Calculated properties

r2SCAN meta-GGA predicts that tetragonal hafnium palladium silicide HfPd9Si2 [P4/mmm] has an electronic DOS in a window of about ±0.4 eV centered on the Fermi energy of 0.319 states/eV per atom, a polycrystalline shear modulus in the Voigt-Reuss-Hill approximation of 74.31 GPa, a Young's modulus (Voigt–Reuss–Hill average) of 197.5 GPa, an elastic constant C11 of 264.7 GPa, an elastic constant C12 of 160.0 GPa and an elastic constant C13 of 154.1 GPa.
GGA-PBEsol predicts that trigonal intermetallic Sr2Ni3 [P-3m1] (remark: without LO-TO splitting) has an ω_max(Γ) of 273 cm-1.
TM predicts that Mg4Zn3CdTe8 [C2] (remark: doubtful: it includes the strain energy of another functional's geometry) has a formation enthalpy of -0.58 eV/atom.
HSE06 hybrid DFT predicts that hexagonal barium nickelate [P6_3mc] (+0.75% biaxial strain in the (0001) plane) has a theoretical electronic band gap of 3.15 eV.
PET-OMat-S (machine-learned potential) predicts that trigonal intermetallic NiCu3InBi [P3m1] (remark: doubtful: it relaxed to a cell whose proportions differ from the given one's by over 8%) has an elastic constant C44 of 11.48 GPa, a polycrystalline Poisson's ratio ν (Hill average) of 0.406, a polycrystalline longitudinal sound velocity of 3.156 km s⁻¹, a transverse acoustic velocity vT in polycrystalline form of 1.257 km s⁻¹ and a θD from the mean sound velocity of 165.7 K.
rev-vdW-DF2 predicts that HfSn2PtS8 [P3m1] (+3.6% biaxial strain in the (0001) plane) has a strong-absorption onset (α = 10 μm⁻¹) of 1.540 eV, a spectral reflectance at 589 nm of 37.58 %, a n(589 nm) of 3.824, an extinction coefficient κ (λ = 589 nm) of 1.111, a n(193 nm) of 2.311 and an extinction coefficient κ (λ = 193 nm) of 2.106.
PET-OMat-S (machine-learned potential) predicts that ScTaZr6 [P-6m2] has a lowest optical phonon frequency at Γ (imaginary shown as negative) of 60.10 cm-1.
rev-vdW-DF2 predicts that trigonal ZrPtSe2Te2 [P-3m1] has a formation enthalpy of -0.84 eV/atom.